DFT results

Calculations on the (11-20) surface of RuCuAl4 in R-3m (6.1 Å film) with DFT-LDA yield a density of states within about 0.2 eV of the Fermi level of 0.620 states/eV per atom.
Calculations on a neutral aluminum vacancy (V_Al) in In2GaAlSb4 in R3m (pure-element reservoirs, 32-atom supercell) with DFT (PBEsol) yield a formation energy of 1.96 eV.